Relaxed structures from a DFT study of Cr on Si's site at the 90° Shockley partial in Si (Fd-3m)

They can include metastable forms and reference structures, such as a clean host or a free molecule. Learned potentials proposed many of the starting structures, and made any amorphous part.

The defect in the dipole's cell (CrSi575, charge -1, net moment 3 μB), relaxed in r2SCAN:
576
Lattice="18.8602 -18.9094 0.0129 21.0645 18.9094 -0.0214 0 0 15.3992" pbc="T T T"
Si 19.632 -16.151 0.014
Si 21.821 -15.347 0.017
Si 15.049 -13.025 0.01
Si 21.736 -12.989 0.012
Si 17.273 -12.218 0.013
Si 23.921 -12.156 0.011
Si 10.544 -9.885 0.016
Si 17.256 -9.85 0.011
Si 23.904 -9.812 0.008
Si 19.483 -9.058 0.011
Si 19.524 -6.696 0.012
Si 26.144 -6.681 0.001
Si 8.26 -5.887 0.009
Si 15.071 -5.903 0.006
Si 21.754 -5.9 0.009
Si 28.356 -5.91 0.021
Si 28.428 -3.561 0.034
Si 15.174 -3.536 0.005
Si 21.871 -3.543 0.01
Si 3.678 -2.757 0.016
Si 17.45 -2.76 0.007
Si 24.108 -2.746 0.001
Si 30.593 -2.665 0.027
Si 17.75 -0.411 0.015
Si 1.077 0.395 0.02
Si 19.992 0.394 0.001
Si 20.263 2.744 0.01
Si 27.006 2.702 0.003
Si 33.96 2.656 -0.009
Si 7.337 2.791 0.001
Si 13.743 2.893 0.017
Si 29.317 3.404 0.025
Si 22.513 3.54 0.013
Si 36.177 3.515 -0.005
Si 15.953 3.603 0.008
Si 29.348 5.805 0.032
Si 16.014 5.938 0.007
Si 22.618 5.899 0.008
Si 31.592 6.618 -0.001
Si 18.226 6.707 0.003
Si 24.863 6.675 0.013
Si 24.892 9.042 0.005
Si 18.248 9.052 0
Si 13.845 9.836 0.017
Si 20.456 9.847 -0.003
Si 27.128 9.825 0.014
Si 13.82 12.172 0.039
Si 20.421 12.203 -0.01
Si 27.103 12.201 0
Si 22.63 12.994 -0.009
Si 22.535 15.353 -0.014
Si 3.344 -0.398 0.076
Si 7.628 0.428 0.07
Si 13.351 0.61 0.265
Si 31.263 -0.415 0.87
Si 11.136 0.615 1.257
Si 33.441 -0.594 1.748
Si 11.723 -3.429 1.806
Si 10.576 2.867 1.76
Si 16.304 -16.155 1.927
Si 18.507 -15.352 1.937
Si 18.414 -12.995 1.934
Si 25.023 -12.955 1.922
Si 13.886 -12.27 1.936
Si 20.622 -12.201 1.934
Si 13.889 -9.875 1.929
Si 20.596 -9.844 1.932
Si 27.191 -9.809 1.904
Si 16.129 -9.07 1.938
Si 29.41 -9.082 1.922
Si 9.43 -9.05 1.941
Si 22.805 -9.041 1.934
Si 29.41 -6.76 1.927
Si 16.169 -6.692 1.941
Si 22.84 -6.691 1.934
Si 9.436 -6.643 1.929
Si 18.418 -5.911 1.938
Si 25.055 -5.905 1.926
Si 11.688 -5.83 1.869
Si 25.152 -3.554 1.93
Si 4.834 -3.534 1.945
Si 18.528 -3.547 1.942
Si 33.77 -2.898 1.921
Si 20.781 -2.753 1.933
Si 14.062 -2.705 1.909
Si 21.043 -0.4 1.932
Si 27.611 -0.424 1.927
Si 23.307 0.394 1.899
Si 37.679 0.393 1.874
Si 23.613 2.743 1.937
Si 4.071 2.762 1.931
Si 16.968 2.75 1.936
Si 32.714 3.357 1.925
Si 19.194 3.541 1.937
Si 25.901 3.496 1.94
Si 6.223 3.61 1.904
Si 12.71 3.729 1.921
Si 32.71 5.778 1.92
Si 19.298 5.896 1.929
Si 25.982 5.871 1.936
Si 12.733 6.037 1.928
Si 14.948 6.739 1.93
Si 21.521 6.695 1.93
Si 8.341 6.775 1.86
Si 28.263 9.027 1.94
Si 14.952 9.067 1.932
Si 21.556 9.054 1.924
Si 17.153 9.845 1.923
Si 23.78 9.845 1.926
Si 17.117 12.187 1.914
Si 23.755 12.21 1.92
Si 19.308 12.989 1.913
Si 25.979 13.009 1.923
Si 19.209 15.341 1.899
Si 21.394 16.144 1.906
Si 21.06 18.501 1.905
Si 31.579 -5.926 1.972
Si 31.555 -3.568 1.993
Si 27.368 -2.78 1.956
Si 7.058 -2.707 1.955
Si 14.534 -0.376 2.01
Si 4.475 0.415 1.997
Si 16.754 0.396 1.963
Si 30.358 2.637 2.03
Si 28.245 6.629 1.962
Si 6.789 -0.34 2.105
Si 29.786 0.338 2.443
Si 11.237 -0.343 3.466
Si 34.344 0.356 3.713
Si 9.465 3.685 3.694
Si 26.09 -9.066 3.838
Si 12.776 -9.038 3.846
Si 12.795 -6.637 3.825
Si 28.311 -6.031 3.849
Si 10.663 -2.651 3.754
Si 36.619 -0.413 3.794
Si 1.087 0.402 3.832
Si 26.521 0.365 3.825
Si 33.989 2.71 3.827
Si 13.685 2.781 3.828
Si 36.21 3.533 3.832
Si 9.448 6.011 3.762
Si 11.642 6.776 3.848
Si 18.239 9.033 3.843
Si 24.907 9.063 3.849
Si 20.446 9.836 3.848
Si 20.414 12.193 3.838
Si 27.145 12.255 3.846
Si 22.62 12.986 3.841
Si 22.52 15.343 3.832
Si 18.117 16.143 3.829
Si 19.636 -16.148 3.863
Si 21.823 -15.344 3.867
Si 15.063 -13.012 3.856
Si 21.729 -12.993 3.86
Si 17.286 -12.215 3.86
Si 23.922 -12.194 3.856
Si 10.547 -9.877 3.863
Si 17.263 -9.851 3.859
Si 23.89 -9.85 3.855
Si 19.488 -9.061 3.858
Si 19.526 -6.701 3.858
Si 26.097 -6.738 3.85
Si 15.058 -5.874 3.865
Si 21.75 -5.904 3.858
Si 8.324 -5.806 3.863
Si 28.334 -3.723 3.863
Si 34.83 -3.625 3.866
Si 15.134 -3.497 3.871
Si 21.858 -3.549 3.857
Si 8.312 -3.39 3.853
Si 3.655 -2.765 3.859
Si 24.084 -2.757 3.853
Si 17.429 -2.746 3.87
Si 3.324 -0.405 3.862
Si 17.724 -0.396 3.93
Si 24.301 -0.402 3.851
Si 13.436 0.422 3.905
Si 19.992 0.394 3.888
Si 20.268 2.746 3.863
Si 26.985 2.699 3.894
Si 7.291 2.894 3.856
Si 15.903 3.547 3.856
Si 22.516 3.542 3.858
Si 29.349 5.827 3.919
Si 15.994 5.898 3.851
Si 22.625 5.905 3.854
Si 31.605 6.628 3.853
Si 18.209 6.682 3.851
Si 24.87 6.688 3.853
Si 11.639 9.096 3.851
Si 13.85 9.841 3.85
Si 27.147 9.864 3.854
Si 13.831 12.173 3.858
Si 16.026 12.948 3.852
Si 30.462 -2.839 3.983
Si 29.321 3.43 3.979
Si 7.699 0.603 4.122
Si 29.868 -0.62 4.605
Si 9.905 0.606 5.123
Si 27.675 -0.614 5.595
Si 10.442 2.851 5.627
Si 11.715 -3.437 5.74
Si 33.452 -0.432 5.698
Si 37.724 0.399 5.716
Si 8.353 6.748 5.713
Si 21.117 18.51 5.748
Si 16.298 -16.155 5.786
Si 18.504 -15.358 5.791
Si 18.41 -12.999 5.79
Si 25.018 -12.945 5.795
Si 13.94 -12.209 5.783
Si 20.618 -12.209 5.789
Si 20.587 -9.854 5.787
Si 13.916 -9.834 5.771
Si 27.194 -9.828 5.758
Si 9.43 -9.05 5.79
Si 16.151 -9.05 5.783
Si 22.794 -9.061 5.781
Si 29.4 -9.064 5.788
Si 16.185 -6.683 5.78
Si 22.819 -6.715 5.785
Si 29.401 -6.742 5.793
Si 9.435 -6.648 5.786
Si 31.608 -6.006 5.81
Si 18.43 -5.907 5.784
Si 25.029 -5.945 5.778
Si 11.684 -5.835 5.764
Si 31.588 -3.686 5.833
Si 25.089 -3.611 5.785
Si 4.816 -3.549 5.778
Si 18.541 -3.548 5.785
Si 27.296 -2.902 5.774
Si 20.791 -2.752 5.786
Si 33.715 -2.8 5.762
Si 7.027 -2.709 5.77
Si 14.025 -2.698 5.821
Si 21.069 -0.402 5.804
Si 4.305 0.406 5.82
Si 23.304 0.404 5.795
Si 16.954 2.747 5.788
Si 4.07 2.771 5.782
Si 23.598 2.754 5.791
Si 19.188 3.534 5.785
Si 25.871 3.529 5.793
Si 32.862 3.509 5.787
Si 6.228 3.629 5.8
Si 12.656 3.583 5.754
Si 12.7 5.929 5.759
Si 19.294 5.894 5.779
Si 25.969 5.896 5.787
Si 32.783 5.881 5.775
Si 14.914 6.694 5.769
Si 21.521 6.687 5.779
Si 28.222 6.675 5.808
Si 14.937 9.034 5.767
Si 21.554 9.048 5.773
Si 28.254 9.057 5.787
Si 17.148 9.807 5.768
Si 23.778 9.836 5.775
Si 17.128 12.147 5.759
Si 23.749 12.201 5.766
Si 19.31 12.983 5.762
Si 25.97 12.997 5.769
Si 19.226 15.34 5.753
Si 21.411 16.145 5.761
Si 6.519 -0.374 5.881
Si 16.599 0.403 5.858
Si 30.637 2.69 5.883
Si 14.273 -0.337 5.952
Si 31.279 0.386 6.123
Si 9.811 -0.374 7.309
Si 10.41 -2.683 7.596
Si 26.758 0.34 7.595
Si 34.519 0.362 7.61
Si 9.46 3.675 7.587
Si 9.438 5.998 7.64
Si 19.631 -16.152 7.722
Si 21.82 -15.35 7.721
Si 15.067 -13.002 7.716
Si 21.733 -12.992 7.715
Si 17.288 -12.207 7.718
Si 23.918 -12.162 7.713
Si 10.549 -9.868 7.718
Si 17.262 -9.84 7.714
Si 23.898 -9.82 7.709
Si 12.786 -9.056 7.699
Si 19.488 -9.054 7.713
Si 26.106 -9.038 7.685
Si 12.818 -6.67 7.677
Si 19.525 -6.692 7.715
Si 26.132 -6.698 7.7
Si 8.26 -5.885 7.71
Si 15.075 -5.898 7.708
Si 21.753 -5.901 7.713
Si 28.346 -5.936 7.717
Si 28.395 -3.593 7.723
Si 34.827 -3.643 7.657
Si 8.186 -3.511 7.698
Si 15.177 -3.532 7.709
Si 21.862 -3.541 7.717
Si 3.679 -2.757 7.719
Si 17.454 -2.757 7.713
Si 24.097 -2.75 7.71
Si 17.758 -0.408 7.728
Si 24.449 -0.405 7.669
Si 36.728 -0.414 7.659
Si 1.076 0.395 7.742
Si 20.005 0.393 7.722
Si 20.263 2.745 7.714
Si 27.02 2.702 7.681
Si 34.011 2.699 7.716
Si 7.334 2.79 7.701
Si 13.741 2.893 7.717
Si 22.511 3.54 7.718
Si 29.329 3.45 7.735
Si 36.22 3.541 7.706
Si 15.95 3.606 7.706
Si 29.355 5.842 7.714
Si 16.011 5.943 7.702
Si 22.617 5.9 7.71
Si 31.609 6.641 7.701
Si 11.642 6.741 7.681
Si 18.225 6.705 7.703
Si 24.86 6.677 7.714
Si 18.248 9.049 7.699
Si 24.891 9.045 7.705
Si 11.642 9.064 7.686
Si 13.857 9.801 7.698
Si 20.455 9.847 7.697
Si 27.125 9.833 7.714
Si 13.845 12.124 7.708
Si 20.422 12.203 7.692
Si 27.101 12.207 7.7
Si 16.031 12.931 7.672
Si 22.63 12.995 7.694
Si 22.537 15.354 7.691
Si 18.117 16.131 7.673
Si 30.613 -2.876 7.792
Si 3.343 -0.398 7.787
Si 7.625 0.427 7.77
Si 13.35 0.61 7.966
Si 31.195 -0.635 8.243
Si 11.134 0.614 8.956
Si 33.341 -0.624 9.366
Si 11.723 -3.428 9.507
Si 10.575 2.866 9.459
Si 18.507 -15.353 9.648
Si 18.413 -12.995 9.642
Si 25.021 -12.959 9.624
Si 13.891 -12.263 9.64
Si 20.622 -12.201 9.639
Si 13.892 -9.869 9.632
Si 20.597 -9.844 9.636
Si 27.186 -9.819 9.607
Si 16.132 -9.067 9.642
Si 29.401 -9.093 9.625
Si 9.43 -9.047 9.645
Si 22.807 -9.04 9.636
Si 29.402 -6.772 9.631
Si 16.173 -6.689 9.645
Si 22.844 -6.689 9.636
Si 9.436 -6.642 9.631
Si 18.421 -5.908 9.643
Si 25.06 -5.902 9.628
Si 11.689 -5.828 9.571
Si 4.833 -3.535 9.648
Si 18.533 -3.543 9.649
Si 25.16 -3.549 9.634
Si 33.772 -2.916 9.597
Si 14.062 -2.704 9.611
Si 20.789 -2.75 9.645
Si 21.089 -0.4 9.647
Si 27.636 -0.426 9.625
Si 23.378 0.387 9.626
Si 37.671 0.388 9.635
Si 23.626 2.741 9.631
Si 4.071 2.76 9.635
Si 16.966 2.756 9.638
Si 32.729 3.375 9.634
Si 19.194 3.543 9.639
Si 25.913 3.489 9.633
Si 6.222 3.608 9.606
Si 12.709 3.729 9.621
Si 32.716 5.791 9.624
Si 19.296 5.898 9.63
Si 25.987 5.866 9.629
Si 12.732 6.036 9.628
Si 14.948 6.736 9.631
Si 21.52 6.695 9.632
Si 8.339 6.768 9.562
Si 28.263 9.03 9.636
Si 14.953 9.062 9.635
Si 21.554 9.055 9.626
Si 17.154 9.84 9.622
Si 23.779 9.845 9.627
Si 17.119 12.181 9.616
Si 23.755 12.21 9.622
Si 19.308 12.986 9.616
Si 25.978 13.008 9.626
Si 19.21 15.337 9.608
Si 21.394 16.142 9.613
Si 21.057 18.499 9.634
Si 16.303 -16.159 9.651
Si 31.617 -6.076 9.666
Si 31.626 -3.774 9.672
Si 27.38 -2.779 9.652
Si 7.058 -2.707 9.656
Si 14.533 -0.375 9.712
Si 4.478 0.414 9.703
Si 16.752 0.4 9.667
Si 30.374 2.682 9.716
Si 28.246 6.633 9.659
Si 6.791 -0.34 9.807
Si 29.853 0.364 9.803
Si 11.235 -0.344 11.164
Si 9.465 3.683 11.395
Si 26.098 -9.052 11.539
Si 12.772 -9.043 11.549
Si 12.794 -6.64 11.527
Si 10.661 -2.651 11.455
Si 36.499 -0.431 11.503
Si 34.14 0.268 11.468
Si 1.093 0.401 11.546
Si 13.684 2.782 11.528
Si 36.165 3.5 11.541
Si 9.448 6.008 11.463
Si 11.64 6.773 11.55
Si 18.236 9.035 11.546
Si 24.909 9.058 11.547
Si 20.444 9.836 11.55
Si 20.412 12.192 11.543
Si 27.146 12.249 11.546
Si 16.021 12.945 11.549
Si 22.619 12.984 11.544
Si 22.517 15.34 11.537
Si 18.102 16.141 11.529
Si 19.639 -16.148 11.57
Si 21.826 -15.341 11.57
Si 15.042 -13.038 11.563
Si 21.732 -12.989 11.563
Si 17.269 -12.228 11.564
Si 23.925 -12.187 11.558
Si 10.545 -9.885 11.565
Si 17.258 -9.86 11.561
Si 23.898 -9.84 11.557
Si 19.486 -9.064 11.561
Si 19.531 -6.701 11.561
Si 26.116 -6.718 11.552
Si 28.329 -5.991 11.555
Si 15.056 -5.876 11.566
Si 21.76 -5.898 11.561
Si 8.323 -5.808 11.564
Si 28.374 -3.668 11.569
Si 34.817 -3.627 11.564
Si 15.133 -3.498 11.572
Si 21.88 -3.542 11.563
Si 8.312 -3.392 11.554
Si 30.572 -2.931 11.577
Si 3.653 -2.767 11.562
Si 17.428 -2.745 11.571
Si 24.115 -2.744 11.564
Si 3.328 -0.407 11.569
Si 17.73 -0.395 11.627
Si 24.424 -0.398 11.581
Si 13.432 0.424 11.603
Si 20.004 0.394 11.585
Si 26.696 0.356 11.616
Si 20.275 2.746 11.561
Si 27.003 2.708 11.586
Si 33.934 2.651 11.552
Si 7.292 2.892 11.557
Si 22.526 3.538 11.555
Si 15.901 3.552 11.559
Si 29.348 5.813 11.606
Si 15.991 5.905 11.557
Si 22.629 5.902 11.552
Si 31.597 6.618 11.559
Si 18.207 6.685 11.553
Si 24.876 6.682 11.551
Si 11.637 9.093 11.555
Si 13.856 9.814 11.568
Si 27.15 9.857 11.556
Si 13.841 12.134 11.593
Si 29.317 3.421 11.696
Si 30.44 -0.611 11.824
Si 7.704 0.602 11.823
Si 9.907 0.607 12.825
Si 10.443 2.851 13.328
Si 11.713 -3.439 13.44
Si 27.978 -0.493 13.433
Si 33.054 -0.506 13.436
Si 37.674 0.382 13.395
Si 8.353 6.75 13.413
Si 21.086 18.506 13.438
Si 16.28 -16.168 13.483
Si 18.49 -15.363 13.49
Si 18.406 -13.003 13.489
Si 25.02 -12.944 13.495
Si 13.893 -12.257 13.484
Si 20.617 -12.205 13.488
Si 13.896 -9.868 13.471
Si 20.595 -9.846 13.487
Si 27.193 -9.827 13.458
Si 9.428 -9.057 13.49
Si 16.134 -9.07 13.482
Si 29.396 -9.061 13.488
Si 22.806 -9.043 13.481
Si 9.434 -6.654 13.486
Si 16.178 -6.697 13.479
Si 22.846 -6.691 13.485
Si 29.395 -6.74 13.497
Si 31.592 -5.997 13.524
Si 18.425 -5.914 13.482
Si 25.063 -5.9 13.478
Si 11.682 -5.838 13.464
Si 31.589 -3.675 13.54
Si 4.818 -3.553 13.477
Si 18.541 -3.553 13.482
Si 25.174 -3.553 13.483
Si 20.794 -2.753 13.484
Si 27.394 -2.781 13.491
Si 33.71 -2.792 13.457
Si 7.027 -2.71 13.47
Si 14.021 -2.699 13.52
Si 21.086 -0.403 13.495
Si 4.316 0.407 13.518
Si 16.594 0.404 13.55
Si 23.332 0.398 13.487
Si 16.955 2.747 13.486
Si 4.075 2.772 13.481
Si 23.607 2.751 13.489
Si 32.723 3.39 13.489
Si 19.19 3.536 13.481
Si 25.879 3.522 13.494
Si 6.231 3.63 13.5
Si 12.657 3.584 13.455
Si 32.731 5.793 13.477
Si 12.701 5.929 13.461
Si 19.295 5.895 13.477
Si 25.973 5.889 13.486
Si 14.913 6.696 13.482
Si 21.523 6.686 13.477
Si 28.231 6.653 13.512
Si 14.934 9.037 13.493
Si 21.555 9.047 13.472
Si 28.256 9.04 13.487
Si 17.144 9.813 13.472
Si 23.78 9.832 13.473
Si 17.119 12.154 13.464
Si 23.75 12.197 13.466
Si 19.303 12.985 13.465
Si 25.971 12.992 13.469
Si 19.21 15.341 13.456
Si 21.398 16.144 13.46
Si 6.525 -0.375 13.581
Si 14.269 -0.337 13.649
Si 30.489 2.448 13.574
Cr 30.549 -0.04 14.037
Si 9.814 -0.375 15.011
Si 34.395 0.314 15.225
Si 10.41 -2.684 15.296
Si 36.649 -0.415 15.324
Si 26.742 0.347 15.307
Si 9.462 3.677 15.287
Si 9.44 6.001 15.34
Si 12.778 -9.066 15.396
Si 26.111 -9.025 15.383
Si 12.815 -6.678 15.374
Si 34.805 -3.635 15.363
Si 8.186 -3.513 15.397
Si 24.439 -0.402 15.384
Si 11.644 6.744 15.38
Si 11.642 9.068 15.385
Si 16.018 12.942 15.377
Si 18.097 16.137 15.373
